First-principles data

[HISS] regular Hf atom (as a self-trapping site) near the interface of amorphous HfO2 on amorphous SiO2, 1.7 Å into the amorphous HfO2 from interface 1, at a site bonded to 6 O (remark: one site in one model; the glass itself may hold the carrier; the same calculation in HSE06 missed its lab check): (0/-1) charge transition level above the VBM of amorphous HfO2 = 5.77 eV, (-1/-2) charge transition level above the VBM of amorphous HfO2 = 6.31 eV